Computed values

| Compound | Space group | Functional | Result |
|---|---|---|---|
| Ag₂BaNi₃ | P6/mmm, #191 | r2SCAN | lowest optical phonon at the zone centre (negative if imaginary) 22.88 cm⁻¹ |
| Hf2Co3Al | R-3m | PET-OMat-S (machine-learned potential) | elastic constant C44 53.77 GPa; Poisson's ratio (Hill average) 0.293; longitudinal speed of sound in a polycrystal 4.990 km/s; transverse speed of sound in a polycrystal 2.701 km/s; elastic Debye temperature 371.1 K |
| ordered Ba₀.₅Sr₀.₅CaSb | I4mm, #107 | r2SCAN | density 4.180 g/cm³; mean distance to the nearest neighbour 3.408 Å; mean distance from Sr to its 13 nearest neighbours 3.946 Å; mean distance from Ba to its 13 nearest neighbours 3.971 Å |
| Ni₂W | Immm, #71 | vdW-DF-C09 | volume 12.1 Å³ per atom |